[DFT-LDA] Bi3SbSe3Te3 (space group Cm), Hf substituting for Bi (site 2 of 3), 1 in 9 (remark: doubtful: it includes the strain energy of another functional's geometry): substitution energy E_sub = -1.6 eV
[HSE06 hybrid DFT] LaMn₂SiN (space group Cmcm), Mn-site Fe, substituted fraction x = 1/12 (remark: not the ground state; doubtful: it includes the strain energy of another functional's geometry): substitution energy E_sub = 0.0 eV
[HSE06 hybrid DFT] HfSe (space group I4₁md), Hf-site Ti, substituted fraction x = 1/18 (remark: doubtful: it includes the strain energy of another functional's geometry): substitution energy E_sub = 0.2 eV
[r2SCAN meta-GGA] ZrGa2-type TiAl₂, Ti-site Mn, substituted fraction x = 1/12: substitution energy E_sub = 0.9 eV
[r2SCAN meta-GGA] La₄InCl₅ (space group P1̄), Cl-site Se (site 2 of 3), substituted fraction x = 1/20: substitution energy E_sub = -0.4 eV
[r2SCAN+D3(BJ)-ATM] SrTa₂V₂O₁₁ (space group Cm), vanadium-site Nb (site 2 of 2), substituted fraction x = 1/4: substitution energy E_sub = -0.5 eV
[PET-MAD-S 1.6 (machine-learned potential)] Zr₂AgS₄ (space group I4₁/amd), Zr-site Sc, substituted fraction x = 1/8: substitution energy E_sub = -1.2 eV
[HSE06 hybrid DFT] Ga₇Te₁₀ (space group R32), Ga-site Li (site 2 of 3), substituted fraction x = 1/14: substitution energy E_sub = -0.7 eV
[DFT-LDA] TiTaGe (space group I4/mmm), Nb substituting for Ta, 1 in 10 (remark: doubtful: it includes the strain energy of another functional's geometry): substitution energy E_sub = -0.2 eV
[WC] ZrPdSi (space group Pnma), Cd substituting for Pd, 1 in 8 (remark: doubtful: it includes the strain energy of another functional's geometry): substitution energy E_sub = 2.2 eV
[HSE06 hybrid DFT] Pt₂Al (space group Pnma), Al-site Zn, substituted fraction x = 1/8: substitution energy E_sub = 1.5 eV
[TM] Pd₃In (space group Pm3̄m), In-site As, substituted fraction x = 1/8 (remark: doubtful: it includes the strain energy of another functional's geometry): substitution energy E_sub = 0.8 eV
[HSE06 hybrid DFT] La2Ag2Al3 (space group C2/m), Ga substituting for Al (5-fold site), 1 in 12: substitution energy E_sub = -0.2 eV
[BEEF-vdW] MgAl6HfN8 (space group C2/m), Ga substituting for Al (site 1 of 3), 1 in 12: substitution energy E_sub = 2.7 eV
[BEEF-vdW] IrNi₆Cu (space group P4/mmm), Ni-site Pt (next to 4 Ir and 8 Ni), substituted fraction x = 1/24 (remark: doubtful: it includes the strain energy of another functional's geometry): substitution energy E_sub = 0.1 eV
[r2SCAN meta-GGA] AgAlTe2 (space group I-42d), Ta substituting for Al, 1 in 8: substitution energy E_sub = 2.4 eV